First-principles data

Calculations on gallium orthotantalate in I4$_1$md, no. 109 with r2SCAN yield a lowest q = 0 optical phonon frequency ν$_{opt}$ (minus sign if imaginary) of 85.02 cm-1, an isotropic average of the lattice thermal conductivity tensor at 300 K of 7.719 W m-1 K-1, a κ$_{lat}$ ⊥ c at 300 K of 7.700 W m-1 K-1, a phonon thermal conductivity along the c-axis at 300 K of 7.757 W m-1 K-1 and an average lattice thermal conductivity of the isotopically pure crystal at 300 K of 7.731 W m-1 K-1.
Calculations on CaAgCuSi$_2$ in I$\bar{4}$m2, no. 119 with PBEsol yield a bulk modulus B$_0$ of 96 GPa.
Calculations on BaMgS$_2$O$_8$ in R$\bar{3}$, no. 148 (+2.4% biaxial strain in the (10-10) plane, other dimensions held) with PBEsol yield an ε$_s$ of 9.9.
With MACE-MPA-0 (machine-learned potential), we obtain for RbKAuAs in Ama2, no. 40 an elastic-constant Debye temperature T$_D$ of 128.9 K.